We ran r²SCAN on WRu3 in P-6m2 and found that its width of the photon-energy range with hyperbolic dispersion is 0.00 eV and its mean interband ε″ (800–2500 nm) is 54. When Ca3PdPt8 in No. 166 is calculated with r²SCAN, the formation energy is -0.78 eV per atom.